Calculated properties

SevenNet-l3i5 (machine-learned potential) predicts that the LaNi₃Si₂ (101̄0) surface in P6₃/mmc (6.8 Å slab) has a surface formation energy of 1.52 J/m². DFT-r2SCAN gives a Ru_{Hf} center (15-fold site) in Hf₅Ge₃ in P6₃/mcm (site fraction 1/20) a DOS near EF (about ±0.4 eV) of 0.505 states/eV per atom.